First-principles data

According to GW (G0W0 from PBE), Ga2 Mg1 O6 Si1 (#187) (under 4.5 GPa) has a calculated minimum vertical band gap of 2.488 eV.
Measurements on Co1 Fe1 (phase not stated) find a saturation moment per atom of 2.4 μB (293 K). At the DFT (PBE) level, Co1 Fe1 (#166) (R-3m starting geometry) shows a magnetization M of 2.09 μB/atom.
At the DFT (PBE) level, Ta2TiC3 (P-3m1) (-1.2% uniaxial strain along [0001]) shows a volume per atom of 10.8 Å^3/atom.
Experiment gives unstrained MgTe (β, wurtzite, P63mc) a band gap of 3.49 eV (direct). At the DFT (PBEsol) level, wurtzite MgTe (ε_biax = -1.2% in the (0001) plane) shows a calculated VBM–CBM gap of 2.39 eV.
According to PBE+U, Ca1 Ni3 O12 Pt4 (#204) has a magnetization M of 0.30 μB/atom.
At the rev-vdW-DF2 level, Ag1 Al1 Co1 (#107) (-0.8% axial strain in the [001] direction) shows a volume per atom of 13.9 Å^3/atom.
At the DFT (LDA) level, Ni1 Pt1 Si1 (#216) (under 10 GPa) (remark: without LO-TO splitting) shows a highest Γ-point phonon frequency of 315 1/cm.
According to DFT (LDA), C4 Hf3 Nb3 (#156) (under 4 GPa) has a calculated VBM–CBM gap of 0.00 eV.